Q: What does r2SCAN give for aluminum grain boundary diffusion in fcc copper at the Σ9 (221)[1-10] symmetric tilt GB (remark: this method missed its lab check)?
A: The E_segr vs the solute in its ground-state site in bulk Cu (<0 = bound) is -0.02 eV.

Q: What does LAK with a full core hole on r2SCAN geometries give for an O atom (neighbours Ga at 1.81 Å (which has 4 O), In at 2.10 Å (5 O), In at 2.16 Å (6 O)) in amorphous In-Ga-Zn oxide (In:Ga:Zn = 5:1:3) (defect-free, quenched sample 5, 1 eV broadening, energy scale calibrated to ZnO's measured peak) (remark: such values missed their lab check; a learned potential made the glass)?
A: The rising-edge energy at 0.25 Mb in the O K-edge absorption spectrum is 531.88 eV, the O K-edge XAS intensity-weighted average energy (IWAE, 528–548 eV) is 538.67 eV, the oxygen K-edge absorption peak energy (1st of 3 peaks) is 533.6 eV, the O K-edge XAS peak position (peak 2 of 3) is 537.8 eV and the energy of the 3rd of 3 absorption maxima at the oxygen K edge is 545.6 eV.